Relaxed structures from a DFT study of these cases:
- solid Re(C5H4NO)(CO)4 (C5H4NO has SMILES [O-]C=C1C=CC=N1); molecular crystal
- gaseous Re(C5H4NO)(CO)4 (C5H4NO has SMILES [O-]C=C1C=CC=N1)

They can include metastable forms, forms that only their symmetry keeps from distorting, and reference structures, such as a clean host or a free molecule. Many lattices were held, and may come from another functional.

The crystal (Re(C5H4NO)(CO)4), relaxed in rev-vdW-DF2 with the lattice free:
{"group": "P2_1/c", "cell": {"a": 5.829, "b": 10.639, "c": 16.456, "beta": 93.1}, "sites": [["C", "4e", 0.2192, 0.545, 0.1049], ["C", "4e", 0.2258, 0.2144, 0.0715], ["C", "4e", 0.2327, 0.5393, 0.1913], ["C", "4e", 0.251, 0.5091, 0.6601], ["C", "4e", 0.2742, 0.2213, 0.3259], ["C", "4e", 0.3713, 0.5733, 0.4086], ["C", "4e", 0.3761, 0.6939, 0.8417], ["C", "4e", 0.4043, 0.6166, 0.0819], ["C", "4e", 0.4738, 0.1529, 0.3449], ["H", "4e", 0.0866, 0.501, 0.0656], ["H", "4e", 0.1192, 0.0102, 0.7308], ["H", "4e", 0.1698, 0.2381, 0.8729], ["H", "4e", 0.4499, 0.6401, 0.0206], ["N", "4e", 0.4152, 0.6042, 0.2214], ["O", "4e", 0.1017, 0.248, 0.5191], ["O", "4e", 0.166, 0.6072, 0.6542], ["O", "4e", 0.2051, 0.2382, 0.2509], ["O", "4e", 0.2445, 0.5227, 0.4506], ["O", "4e", 0.247, 0.6127, 0.8495], ["Re", "4e", 0.422, 0.1537, 0.1625]]}

A free molecule (9 C, 4 H, 1 N, 5 O and 1 Re atoms), relaxed in rev-vdW-DF2:
20
pbc="F F F"
H -1.926 2.366 1.116
H -1.641 -2.581 2.675
H -2.654 -0.067 2.786
H 0.246 -2.562 0.705
O 3.127 1.238 0.987
O 2.179 2.36 -3.152
O 2.546 -1.963 -1.912
O -1.277 -0.35 -3.245
C 2.267 0.969 0.262
C 1.688 1.647 -2.374
C 1.919 -1.025 -1.612
C -0.526 -0.038 -2.423
O -0.469 2.02 -0.27
C -1.24 1.625 0.68
C -1.36 -1.729 2.063
C -1.88 -0.442 2.121
C -0.375 -1.734 1.04
C -1.196 0.306 1.129
N -0.275 -0.52 0.481
Re 0.848 0.477 -1.061
